Simulation summary

Task: estimate the transition-state theory on HSE06-D3(BJ)//r²SCAN+rVV10 result for tricarbonyl(trimethylenemethane)ruthenium adsorbed on a full inhibitor layer of (dimethylamino)trimethylsilane (bound by SiMe3(NMe2) + H* → SiC3H9* + C2H7N; 3.4 per nm²) on amorphous InGaZnO4 with 6.9 OH per nm² (1.16 nm² cell, gas at 10 Pa) (remark: not checked against measurements; one patch of a glass that a learned potential made; the slab has a lower form; with estimated vibrations).
Answer: log₁₀ of the equilibrium fractional surface coverage of the undissociated molecule at 250 °C, reactions excluded -10.1